bixbyite indium oxide (Ia3̄), complex formed by a substitutional nitrogen impurity at the oxygen site and an indium vacancy, charge +1, spin 1/2, on the In site with 6 O at a mean 2.19 Å, about C1 symmetry, nucleus: In with 5 O at 2.08 to 2.22 Å, 3.43 Å from the atom with the most spin / PBEsol on HSE06 geometries (remark: this charge is never the stable one; the isotropic part lacks core polarization) / A_iso(¹¹⁵In) 68.3 MHz / b(¹¹⁵In) (A∥ = a + 2b) 1.76 MHz
indium phosphide, complex formed by a substitutional sulfur impurity at the phosphorus site and a phosphorus vacancy, charge +1, spin 1/2, about C1 symmetry, nucleus: In with 3 P at 2.56 to 2.60 Å and 1 In at 3.22 Å, with the most spin / DD-PBE0 on HSE06 geometries (remark: this charge is never the stable one; the isotropic part lacks core polarization) / A_iso(¹¹⁵In) 1792 MHz / b(¹¹⁵In) (A∥ = a + 2b) 81.4 MHz